{"formula": "orthorhombic NbWSSe3", "sg": "Pmn21", "case": "freestanding sheet, layer count 3", "xc": "rVV10", "remark": "doubtful", "work function [eV]": 5.64}
{"formula": "Pd6CuAl2", "sg": "Fmmm", "xc": "LDA (VWN)", "calculated band gap [eV]": 0.00}
{"formula": "orthorhombic MgHg4STe4", "sg": "Imm2", "case": "neutral S antisite on the Te site (S_Te) (site 1 of 4), 50 atoms per supercell, pure elements as reference", "xc": "PET-OMat-S (machine-learned potential)", "defect formation energy [eV]": 0.13}
{"formula": "trigonal YScPd2Ga2", "sg": "P-3m1", "xc": "WC", "density of states within about 0.2 eV of the Fermi level [states/eV per atom]": 0.590}
{"formula": "rhombohedral Co2Pd2Ni(11-20) slab", "sg": "R3m", "case": "5.2 Å slab", "xc": "HSE12s", "remark": "doubtful: the run may have ended in a false, metastable or unconverged electronic or spin state", "density of states within about 0.2 eV of the Fermi level [states/eV per atom]": 0.300, "spin polarisation near the Fermi level [%]": 4.85, "largest spin moment on one atom [μB]": 2.507}
{"formula": "WMo4Ni", "sg": "P-1", "xc": "HISS", "volume [Å³/atom]": 14.7}
{"formula": "Hf3Ta3NbC7", "sg": "P1", "case": "neutral Hf vacancy (site 3 of 3), 28-atom cell", "xc": "rMS-RPBEl", "density of states within about 0.4 eV of the Fermi level [states/eV per atom]": 0.228}
{"formula": "tetragonal Ba5Zn4Ga", "sg": "P4/mmm", "xc": "HSE06 hybrid DFT", "density of states within about 0.2 eV of the Fermi level [states/eV per atom]": 0.591}
{"formula": "FeBi2F8", "sg": "C2/m", "case": "(110) surface, 11.5 Å film", "xc": "r2SCAN meta-GGA", "largest spin moment on one atom [μB]": 3.537}
{"formula": "tetragonal PdIn2", "sg": "I4/mcm", "xc": "DFT (PBEsol)", "density of states within about 0.4 eV of the Fermi level [states/eV per atom]": 0.419}
{"formula": "orthorhombic CuGeO3", "case": "substitutional Mg impurity at the Cu site (Mg_Cu), x_Mg = 12.5%", "xc": "MS-PBEl", "remark": "not the ground state; doubtful: the moment doesn't fit the electron count, so bands are partly filled on this k-mesh", "net spin moment of the cell [μB]": 5.958, "largest spin moment on one atom [μB]": 0.701}
{"formula": "rhombohedral Cd4HgS2Se3(11-20) slab", "sg": "R3m", "case": "6.4 Å slab", "xc": "BLYP", "remark": "doubtful: it includes the strain energy of another functional's geometry", "surface energy [J/m2]": 0.25}